NbTaLiKO6 (R3) was studied in MACE-MPA-0 (machine-learned potential) (remark: without LO-TO splitting), where its highest zone-center phonon frequency equals 886 cm-1. MoW3O12 (P4/mmm) (biaxial ε_∥ = +2.4%, (110) plane) was studied in HSE06@PBE, where its calculated smallest direct gap equals 1.845 eV. AlIrCu (Pmmm) was studied in PBEsol, where its lowest optical phonon at the zone centre (negative if imaginary) equals 88.50 cm⁻¹. GaIn7TeSe7 (P3m1) (sheared by +3.6% between the [11-20] and [0001] axes) was studied in PBE+D3(BJ), where its mean distance to the nearest neighbour equals 2.661 Å, its shortest distance from Ga to its first shell of neighbours equals 2.557 Å and its longest distance from Ga to its first shell of neighbours equals 2.629 Å.